Calculated properties

* TiPd5Cu2(100) slab in I4/mmm, no. 139, 3.9 Å thick film: HSE (remark: doubtful: it includes the strain energy of another functional's geometry) E_surf 1.5 J m-2